monoclinic thorium dicarbide / DFT (r2SCAN) / cohesive energy 7.44 eV per atom [measured: cohesive energy 7.35 eV per atom (monoclinic, atomization energy from thermochemical data at 298 K)]
orthorhombic iridium disulfide (Pnma) / DFT (r2SCAN) / cohesive energy 4.84 eV per atom [measured: cohesive energy 4.77 eV per atom]
LuNiSi3 (Cmmm) / DFT (r2SCAN) / cohesive energy 5.27 eV per atom
monoclinic europium(III) tungstate (C2/c) / r²SCAN+rVV10 / cohesive energy 6.46 eV per atom